First-principles data

* CaO6Pb2Pt [Cmmm], neutral Pb-site vacancy (V_Pb), 30-atom cell: vdW-DF2 average DOS within approximately ±0.4 eV of the Fermi level 0.574 states/eV per atom
* AuTi4Zn [P4/mmm], substitutional W impurity at the Ti site (W_Ti) (next to 8 Ti and 4 Zn), 1 in 16: r2SCAN+SOC average DOS within approximately ±0.4 eV of the Fermi level 0.742 states/eV per atom
* Al5Si [P31m], Ga substituting for Si, 1 in 12: optB88-vdW average DOS within approximately ±0.4 eV of the Fermi level 0.433 states/eV per atom
* Hf2RuGe2 [P4/mbm], neutral Hf-on-Ru antisite, 30-atom cell: rev-vdW-DF2 average DOS within approximately ±0.4 eV of the Fermi level 0.486 states/eV per atom
* CuGa2Ta [P4/mmm]: PBEsol average DOS within approximately ±0.4 eV of the Fermi level 0.235 states/eV per atom
* B4HfY [P-3m1], substitutional Zr impurity at the Hf site (Zr_Hf), 1 in 9: optB86b-vdW average DOS within approximately ±0.4 eV of the Fermi level 0.230 states/eV per atom
* Ba4CuMg2Rh [P-6m2], substitutional Ag impurity at the Cu site (Ag_Cu), 1 in 4: r2SCAN average DOS within approximately ±0.4 eV of the Fermi level 0.833 states/eV per atom
* Rh14CuAl [P4/mmm], neutral Al-on-Rh antisite (site 3 of 5), 32-atom cell: r2SCAN+SOC average DOS within approximately ±0.4 eV of the Fermi level 1.178 states/eV per atom
* Sb3SeZr5 [P63/mcm], substitutional P impurity at the Se site (P_Se), 1 in 4: SOGGA average DOS within approximately ±0.4 eV of the Fermi level 0.570 states/eV per atom
* Mn5NiS8 [I-4m2]: optB88-vdW average DOS within approximately ±0.4 eV of the Fermi level 0.541 states/eV per atom, spin polarisation near the Fermi level -39.25 %, largest local spin magnetic moment μ_spin 3.312 Bohr magnetons
* NbS6Te2W3 [Cm]: LDA average DOS within approximately ±0.4 eV of the Fermi level 0.297 states/eV per atom
* CaMg4Sn3 [P4/mmm]: PBEsol average DOS within approximately ±0.4 eV of the Fermi level 0.275 states/eV per atom
* C4Hf3N2Zr3 [P-3m1], neutral C on the N site (C_N), 36-atom cell: HSEsol average DOS within approximately ±0.4 eV of the Fermi level 0.140 states/eV per atom
* PdRuV6 [Pm-3], neutral Ru-site vacancy (v_Ru), 32-atom cell: LDA average DOS within approximately ±0.4 eV of the Fermi level 1.181 states/eV per atom
* ScRhIn5 [P4/mmm], neutral Rh vacancy, 28-atom cell: r2SCAN+D3(BJ) average DOS within approximately ±0.4 eV of the Fermi level 0.362 states/eV per atom
* Ag12AlGaIn2 [I4/mmm]: AM05 average DOS within approximately ±0.4 eV of the Fermi level 0.302 states/eV per atom